DFT results

compound & system & functional & remark & transition level above valence band of 4H-SiC (+2/+1) [eV] & transition level above valence band of 4H-SiC (0/-2) [eV] \\
\hline
C dangling bond (backed by three C, a C on a Si site of the top layer) with As in place of the C near the interface of SiO2 on the polar faces of 4H-SiC (model 4) & 1.1 Å into the 4H-SiC from interface 1, the Si face, (0001), of 4H-SiC against SiO2 & HISS & one site in one model; one charge is only metastable; the same calculation in HSE06 missed its lab check & -0.41 & 4.46 \\